Crystal & Symmetry & Case & Theory & Lowest zone-center optical phonon frequency (negative if imaginary) [1/cm] \\
\hline
indium nitride & - & under biaxial strain of +0.75% in the (0001) plane & PBE+D3(BJ) & 81.78 \\
TiSnSi$_2$O$_8$ & Immm & - & SevenNet-0 (machine-learned potential) & 110.9 \\